Computed values

* WMo2Ge6 (C2/m), neutral Mo antisite on the Ge site (next to 5 Ge and 5 Mo), supercell of 27 atoms: DFT (PBEsol) D(E) averaged from about 0.4 eV below to about 0.4 eV above EF 0.348 states/eV per atom
* Ta2VB6 (R-3m), substitutional Fe on the vanadium site, 1 out of 4: DFT (PBE) D(E) averaged from about 0.4 eV below to about 0.4 eV above EF 0.404 states/eV per atom, maximum spin magnetic moment on a single atom 2.471 μB
* rock-salt LaTe (Fm-3m): DFT (r2SCAN) D(E) averaged from about 0.4 eV below to about 0.4 eV above EF 0.687 states/eV per atom
* ZrSnS4 (P2/m): PBE+D3(BJ) D(E) averaged from about 0.4 eV below to about 0.4 eV above EF 0.107 states/eV per atom
* WSiC2 (R3m), substitutional Ga on the Si site, 1 out of 7: DFT (PBE) D(E) averaged from about 0.4 eV below to about 0.4 eV above EF 0.369 states/eV per atom
* ZrN (P63/mmc), substitutional Hf on the Zr site, dopant: Hf, 25%: LAK D(E) averaged from about 0.4 eV below to about 0.4 eV above EF 0.275 states/eV per atom
* perovskite CaNiH3, substitutional Pb on the Ca site, 1 out of 8: DFT (r2SCAN) D(E) averaged from about 0.4 eV below to about 0.4 eV above EF 0.172 states/eV per atom
* Ca2Pb3SnSb2 (P-4m2): DFT (r2SCAN) D(E) averaged from about 0.4 eV below to about 0.4 eV above EF 0.499 states/eV per atom
* PtNi3Si4 (Pmc21): DFT (r2SCAN) D(E) averaged from about 0.4 eV below to about 0.4 eV above EF 0.268 states/eV per atom
* Pt3TeS3Se2 (Cm): PBE+D3(BJ) (remark: doubtful) D(E) averaged from about 0.4 eV below to about 0.4 eV above EF 0.235 states/eV per atom
* Si8C7Ge (Pm), substitutional Ga on the Si site (site 1 of 8), 1 out of 16: DFT-LDA D(E) averaged from about 0.4 eV below to about 0.4 eV above EF 0.015 states/eV per atom
* MnAuIn4 (I422): DFT (PBE) D(E) averaged from about 0.4 eV below to about 0.4 eV above EF 0.600 states/eV per atom, spin polarization near EF -29.75 %, maximum spin magnetic moment on a single atom 3.451 μB
* TaNb2Co8Al (Cm): DFT (PBE) D(E) averaged from about 0.4 eV below to about 0.4 eV above EF 0.727 states/eV per atom, ΔH_mix relative to Ta3Co8Al (C2/m) and Nb3Co8Al (C2/m) 0.212 meV per atom
* Pd (Fm-3m), substitutional Ag impurity, dopant: Ag, 12.5%: SCAN (remark: doubtful) D(E) averaged from about 0.4 eV below to about 0.4 eV above EF 1.240 states/eV per atom
* InPdAu3Sn3 (Pm), substitutional Sb on the Sn site (next to 3 Au, 2 Pd and 2 Sn), dopant: Sb, 8.33%: DFT-LDA (remark: doubtful: the cells may differ in a second way, such as a distortion that only some of them made, so their differences needn't come from the stated change) D(E) averaged from about 0.4 eV below to about 0.4 eV above EF 0.360 states/eV per atom
* TiPt3SSe7 (Pm): DFT-LDA (remark: doubtful) D(E) averaged from about 0.4 eV below to about 0.4 eV above EF 0.246 states/eV per atom
* WB4 (Immm), substitutional Ta on the W site, doped at 1 in 6, biaxially strained by +1.5% in the (001) plane: DFT (PBE) D(E) averaged from about 0.4 eV below to about 0.4 eV above EF 0.137 states/eV per atom
* δ-WN: LAK D(E) averaged from about 0.4 eV below to about 0.4 eV above EF 0.512 states/eV per atom
* TiNi (P4/mmm): revTPSS D(E) averaged from about 0.4 eV below to about 0.4 eV above EF 1.378 states/eV per atom, orientationally averaged unscreened plasma frequency 5.785 eV, in-plane Drude plasma frequency 5.708 eV, ωp ∥ c 5.934 eV, ρ0λ averaged over transport directions 5.364 10⁻¹⁶ Ω m², bulk resistivity × MFP, basal plane 5.459 10⁻¹⁶ Ω m²
* MgCu2ZrC2 (P4/mmm), substitutional N on the C site, dopant: N, 25%: DFT (PBE) D(E) averaged from about 0.4 eV below to about 0.4 eV above EF 0.419 states/eV per atom
* Ti2NbCN2 (P3m1), neutral Nb vacancy, 24-atom cell: revTPSS D(E) averaged from about 0.4 eV below to about 0.4 eV above EF 0.337 states/eV per atom
* C15 NbCr2 (Fd-3m): optB88-vdW (remark: doubtful) D(E) averaged from about 0.4 eV below to about 0.4 eV above EF 1.029 states/eV per atom
* TaWMo2S8 (P-6m2): DFT-LDA (remark: doubtful) D(E) averaged from about 0.4 eV below to about 0.4 eV above EF 0.176 states/eV per atom
* TaW2MoS8 (Pmm2): r²SCAN+rVV10 D(E) averaged from about 0.4 eV below to about 0.4 eV above EF 0.201 states/eV per atom
* Ti4BNS2 (P-3m1), neutral B vacancy, 32-atom cell: DFT (PBEsol) D(E) averaged from about 0.4 eV below to about 0.4 eV above EF 0.401 states/eV per atom
* La2AgCuSi2 (P-6m2): PBE+D3 D(E) averaged from about 0.4 eV below to about 0.4 eV above EF 0.677 states/eV per atom
* Li6CdTl5 (P3m1): revTPSS D(E) averaged from about 0.4 eV below to about 0.4 eV above EF 0.332 states/eV per atom
* Tl3Zn (Imm2): DFT (PBEsol) D(E) averaged from about 0.4 eV below to about 0.4 eV above EF 0.441 states/eV per atom, orientationally averaged unscreened plasma frequency 6.919 eV, ρ0λ averaged over transport directions 11.29 10⁻¹⁶ Ω m²
* Pb2CSe2 (I-4m2), substitutional As on the C site, 1 out of 5: r²SCAN+rVV10 D(E) averaged from about 0.4 eV below to about 0.4 eV above EF 0.203 states/eV per atom
* Pt19AuHg4P4 (I4/mmm): MS2 D(E) averaged from about 0.4 eV below to about 0.4 eV above EF 0.409 states/eV per atom
* CrFeS2 (P-3m1): RPBE D(E) averaged from about 0.4 eV below to about 0.4 eV above EF 0.733 states/eV per atom, maximum spin magnetic moment on a single atom 3.010 μB
* Hf2CN (R-3m), neutral vacant N site, supercell of 32 atoms: DFT (r2SCAN) D(E) averaged from about 0.4 eV below to about 0.4 eV above EF 0.218 states/eV per atom